First-principles data

hybrid DFT (HSE06) run on Cd5S2Se2Te (space group C2/m) finished: calculated electronic band gap = 0.00 eV
hybrid DFT (HSE06) run on SrPbTeO6 (space group P312) finished: calculated electronic band gap = 3.46 eV